| compound | symmetry | system | method | E_surf [J/m2] |
|---|---|---|---|---|
| tetragonal DyRh₂Ge₂ | I4/mmm | (103) slab, top layer Rh, then Ge | r2SCAN | 1.3 |
| λ-WFe₂ | - | (101̄0) slab, top layer W₂Fe, then 2 Fe | r2SCAN | 3.0 |
| monoclinic TiBO₃ | C2/c | (111) slab, top layer O, then TiBO | r²SCAN+U | 1.0 |
| orthorhombic MgB₂C₂ | Cmce | (112) slab, top layer a half layer of B₄C₂, then C | r2SCAN | 1.9 |